First-principles data

Within PBEsol, monoclinic Ag1 Cd1 Cs1 O2 in C2/m, No. 12 is found to have an E_form of -0.8 eV/atom.
Within LDA, tetragonal Co2 Cu1 Si2 in P4/mbm, No. 127 (remark: doubtful: it includes the strain energy of another functional's geometry) is found to have an E_form of -0.5 eV/atom.
hexagonal Al1 As1 Hf4 N2 in P-6m2, No. 187 was studied in SCAN, where its E_form equals -1.3 eV/atom.
monoclinic Li2 Mg1 Se2 Sn1 Te2 in C2, No. 5 was studied in PET-OMat-S (machine-learned potential), where its E_form equals -0.8 eV/atom.
monoclinic Bi1 La3 Se3 in C2/m, No. 12 was studied in SevenNet-l3i5+D3(BJ) (machine-learned potential), where its E_form equals -1.6 eV/atom.
Within LDA, cubic Pd1 Pt1 Si1 in F-43m, No. 216 is found to have an E_form of -0.7 eV/atom.
Within r²SCAN, trigonal Al2 Bi1 In1 P2 in P3m1, No. 156 is found to have an E_form of -0.3 eV/atom.
Within LDA, HfTiSn2C4 in P3m1 is found to have an E_form of 0.4 eV/atom.
tetragonal Ag1 Ba1 Ge1 in P4/nmm, No. 129 was studied in r²SCAN, where its E_form equals -0.4 eV/atom.
Within r²SCAN, monoclinic In3 N2 P1 Y6 in C2/m, No. 12 is found to have an E_form of -1.2 eV/atom.
orthorhombic C2 Nb2 Ti1 in Immm, No. 71 was studied in MACE-MPA-0 (machine-learned potential), where its E_form equals -0.6 eV/atom.
Within HSE06, trigonal Al4 In2 P3 Sb3 in P3m1, No. 156 is found to have an E_form of -0.3 eV/atom.
Within MS-B86bl, hexagonal Au2 Ca1 Pd3 in P6/mmm, No. 191 is found to have an E_form of -0.5 eV/atom.
Within HSE06, rhombohedral Ba1 Ga1 Pt1 Sr1 in R3m, No. 160 is found to have an E_form of -0.7 eV/atom.
Within LDA, tetragonal Ga1 Ir2 Sn1 Sr2 in P4mm, No. 99 (remark: doubtful: it includes the strain energy of another functional's geometry) is found to have an E_form of -0.5 eV/atom.
orthorhombic S1 Se2 Te1 Zn4 in Pmm2, No. 25 was studied in WC, where its E_form equals -0.5 eV/atom.
LaIrBiO6 in P312 was studied in r²SCAN+rVV10, where its E_form equals -1.8 eV/atom.
hexagonal Hf2 In1 N1 in P63/mmc, No. 194 was studied in PET-OMat-S (machine-learned potential), where its E_form equals -1.1 eV/atom.
Within r²SCAN, tetragonal Bi2 Cs1 Rb1 Sr2 in P4mm, No. 99 is found to have an E_form of -0.9 eV/atom.
tetragonal Co2 Ni1 Pt1 Zr8 in P422, No. 89 was studied in r²SCAN, where its E_form equals -0.4 eV/atom.
Within SevenNet-0 (machine-learned potential), Na2In2SiGe3O12 in P1 is found to have an E_form of -1.9 eV/atom.
orthorhombic As2 La3 O1 in Immm, No. 71 was studied in LAK (remark: doubtful: it includes the strain energy of another functional's geometry), where its E_form equals -2.0 eV/atom.
Within vdW-DF3-opt2, trigonal Ag2 Na1 Rb1 Te2 in P-3m1, No. 164 is found to have an E_form of -0.6 eV/atom.
hexagonal Ag1 N1 Ti3 in P63/mmc, No. 194 was studied in MS2, where its E_form equals -0.7 eV/atom.
trigonal Cl3 Cs2 Rb1 in P-3m1, No. 164 was studied in mBEEF, where its E_form equals -2.3 eV/atom.
Within MS-PBEl, W3Cu in Immm (remark: doubtful: it includes the strain energy of another functional's geometry) is found to have an E_form of 0.3 eV/atom.
Al4N3P in Cm was studied in AM05 (remark: doubtful: it includes the strain energy of another functional's geometry), where its E_form equals -1.0 eV/atom.
Within r²SCAN+SOC, HfTaZnGa in I-4m2 (remark: doubtful: it includes the strain energy of another functional's geometry) is found to have an E_form of -0.2 eV/atom.
orthorhombic Ag2 Cd1 Pb1 S2 Se2 in Fmm2, No. 42 was studied in AM05, where its E_form equals -0.2 eV/atom.
rhombohedral Cu1 La2 Zn1 in R3m, No. 160 was studied in r²SCAN+D3(BJ), where its E_form equals -0.2 eV/atom.
hexagonal Hf1 N1 Zr2 in P63/mmc, No. 194 was studied in HSE06, where its E_form equals -0.9 eV/atom.
Within PBEsol, cubic Au4 Ba1 Sb1 in F-43m, No. 216 is found to have an E_form of -0.4 eV/atom.